Calculated properties

Compound & System & Method & Remark & Result \\
\hline
β-ZrF$_{4}$ (-111) facet & reaction Zr(PMe3)2* + 4 F* → Zr vacancy + ZrF4(PMe3)2(g) at a top Zr atom (originally bonded to 6 F), 1.80 nm² cell & r²SCAN+rVV10 & not checked against measurements; a state may be metastable & desorption energy of the etch product 3.01 eV \\
substrate-free 1L 2H-MoSe$_{2}$ with one Sn adatom & - & r²SCAN+rVV10 & such values missed their lab check & transition level above valence band (+2/+1) -0.16 eV; transition level below conduction band (+2/+1) 1.73 eV; transition level relative to the vacuum level (+2/+1) -5.74 eV; transition level above valence band (+1/0) 0.71 eV; transition level below conduction band (+1/0) 0.86 eV; transition level relative to the vacuum level (+1/0) -4.87 eV \\